Calculated properties

## W₂Ta₂Se₇Te (Pm)
LDA results
DOS within ~0.4 eV of EF: 0.499 states/eV per atom

## CuZnAs (P63mc), (11-20) surface, 6.2 Å film
PBEsol results
DOS within ~0.4 eV of EF: 0.210 states/eV per atom